Computed values

With MACE-MPA-0+D3(BJ) (machine-learned potential), we obtain for Ca$_{2}$SrI$_{6}$ (space group No. 189) a minimum optical phonon frequency ω$_{min}$ at the Γ point (imaginary modes negative) of -69.69 1/cm. Calculations on TeSeO$_{6}$ (space group No. 148) with DFT-LDA yield an average volume per atom of 10.2 Å^3/atom. Calculations on P2Se (space group P21/m) with DFT-LDA yield an average volume per atom of 19.6 Å^3/atom. With HSE06 hybrid DFT, we obtain for IrAg$_{2}$In$_{3}$ (space group No. 10) (remark: without LO-TO splitting) a highest-frequency Γ mode without LO–TO splitting of 182 1/cm. Calculations on MgTiPdIn (space group No. 216) with DFT (PBEsol) yield a bulk modulus of 107 GPa. Calculations on Sr$_{2}$AuP (space group No. 225) with DFT-LDA yield a computed direct gap E$_{g}$,dir of 0.732 eV. With DFT (PBEsol), we obtain for Zr2Se (space group P63/mmc) (+0.5% biaxial strain in the (11-20) plane) an electronic density of states near the Fermi level (within about 0.2 eV) of 0.540 states/eV per atom, a strain energy of 0.753 meV per atom and an average of the two in-plane principal stresses (tension taken as positive) of 1.058 GPa. Calculations on Mg$_{4}$CuZn (space group No. 97) with r2SCAN meta-GGA yield a cell parameter a of 6.535 Å, a lattice parameter c of 5.208 Å, a density of 3.377 g/cm3, an average nearest-neighbor distance of 2.710 Å and a mean separation ⟨d⟩ between zinc and its 10 closest neighbors of 2.732 Å.